Q: What does DFT-r2SCAN give for the nitrogen–tin complex (N_i–Sn_Hf) in monoclinic HfO2 (in the q = +1 charge state)?
A: The Bader partial charge q on one oxygen atom lying 1.3 Å from the defect center is -0.92 e, the Bader partial charge q on one oxygen atom lying 1.7 Å from the defect center is -1.26 e, the Bader partial charge q on one oxygen atom lying 2.1 Å from the defect center is -1.33 e, the Bader partial charge q on one oxygen atom lying 2.5 Å from the defect center is -1.29 e, the Bader partial charge q on one hafnium atom lying 2.5 Å from the defect center is 2.58 e and the Bader partial charge q on one hafnium atom lying 2.9 Å from the defect center is 2.66 e.

Task: estimate the DFT-r2SCAN result for the vacancy–scandium complex (VO–ScZr) in monoclinic ZrO2 (P21/c) (q = +1, 3-fold coordinated O site, host O–Zr bond lengths 2.05–2.16 Å).
Answer: Bader partial charge q on one oxygen atom lying 3.0 Å from the defect center -1.34 e, ⟨q_Bader⟩ over 2 O atoms at 3.1 Å from the defect centre -1.33 e, Bader partial charge q on one oxygen atom lying 3.2 Å from the defect center -1.31 e, ⟨q_Bader⟩ over 2 O atoms at 3.3 Å from the defect centre -1.37 e, Bader partial charge q on one zirconium atom lying 3.3 Å from the defect center 2.62 e and Bader partial charge q on one zirconium atom lying 3.8 Å from the defect center 2.67 e

Task: estimate the r2SCAN on r2SCAN+rVV10 geometries result for a surface O atom (bonded to Si, and to V of the adsorbate; 0.1 Å above the adsorbate-free surface's top heavy atom) beside the adsorbed product of the step O-VOCl2* + NH3 → O-VOCl(NH2)* + HCl (earlier: VOCl3 binds at O-H and loses Cl as HCl) on α-cristobalite SiO2(101) surface with 4.9 single silanol groups per nm² (0.61 nm⁻² coverage) (remark: the product may have lower forms).
Answer: initial-state Bader charge of O (no core hole) -1.30 e and QTAIM charge of O in the presence of the core hole, including the hole's charge -0.79 e

Task: estimate the DFT-r2SCAN result for the yttrium–lanthanum complex (YZr–LaZr) in ordered Hf0.5Zr0.5O2 (Pc) (polar orthorhombic phase, Hf and Zr in alternate (001) planes, charge 0, atom: O with 1 O at 1.50 Å, 1 Hf at 2.13 Å, 1 Y at 2.16 Å and 1 La at 2.96 Å, 2.2 Å from the defect).
Answer: ground-state partial charge on oxygen from Bader analysis -0.74 e and change in O Bader charge relative to the perfect crystal 0.58 e